hexagonal NaNbSe2 (space group P6_3/mmc) by r²SCAN => density 5.56 g/cm³, cohesive energy 4.34 eV/atom
trigonal Na3InBr6 (space group P-31c) by r2SCAN+rVV10 => density 3.75 g/cm³, energy above competing phases 11 meV/atom, cohesive energy 2.97 eV/atom
orthorhombic Rb2ZnTe2 (space group Ibam) by r²SCAN => density 4.17 g/cm³, cohesive energy 2.56 eV/atom
BeSiN2 (space group P-4m2) by PBE => density 3.21 g/cm³, energy above competing phases 8 meV/atom, cohesive energy 5.90 eV/atom [expt.: BeSiN2 (wurtzite, P63mc): density 3.24 g/cm³ (X-ray density)]